PdAuIn4 [P4/mmm], neutral B interstitial, 24-atom cell, from the pure elements | r²SCAN-L (remark: doubtful: it includes the strain energy of another functional's geometry) | ΔE_f 2.87 eV
Ca2 H1 N1 [R-3m, #166], (11-20)-oriented surface, 10.6 Å thick film | HISS | IP 3.46 eV
TiVS3 [P21/m], (010) surface, 9.7 Å film | r²SCAN | electron work function 5.04 eV
Sc2Cu2Sn [Cmmm] | PBEsol | enthalpy of formation -0.47 eV/atom
Sc2AgGa [P4/mmm], (110) surface, 11.7 Å film | PBEsol | γ_surf 1.35 J/m2
strontium zinc oxide (Sr2ZnO3) [C2/c, #15], (001)-oriented surface, 17.7 Å thick film | HSE12s | calculated lowest direct bandgap 3.856 eV
intermetallic PdAg [P-6m2, #187], (11-20)-oriented surface, 7.0 Å thick film | BLYP | calculated E_g 0.00 eV
ordered PtS0.5Se1.5 [Cm, #8], atomically thin sheet, 1 monolayer | r²SCAN (remark: doubtful) | IP 6.15 eV
As1 Cu6 Sb1 Se8 [Amm2, #38] | PET-OMat-S (machine-learned potential) | enthalpy of formation -0.12 eV/atom
C2 N5 Nb2 W5 [P-6m2, #187], zirconium replacing tungsten (site 1 of 3), with 6.67% zirconium | HSE06 | density of states N(E) averaged over approximately E_F ± 0.4 eV 0.228 states/eV per atom
L12 TiAl3 [Pm-3m, #221], (111)-oriented surface, 11.4 Å thick film | OFR2 | density of states N(E) averaged over approximately E_F ± 0.2 eV 0.365 states/eV per atom
tungsten chromium palladium nitride (W2CrPdN) [P4/mmm, #123] | LDA | calculated E_g 0.00 eV
intermetallic VFe2Pd6 [Fmmm, #69] | PBEsol+DMFT | largest long-lived d-shell local moment in the paramagnetic state 2.693 μB | max. d-shell μ_inst 2.869 μB
ordered In0.125Ga0.75Al0.125P [P1, #1], neutral missing phosphorus atom (site 6 of 8), 32-atom supercell, referenced to the pure elements | LDA (remark: doubtful: it includes the strain energy of another functional's geometry) | ΔE_f 2.21 eV
ordered Rb0.5K0.5SbS2 [C2, #5], (100)-oriented surface, 11.4 Å thick film | TASK | EA 2.37 eV
indium aluminum phosphide (In5AlP6) [R3, #146] | HSE06 | enthalpy of formation -0.38 eV/atom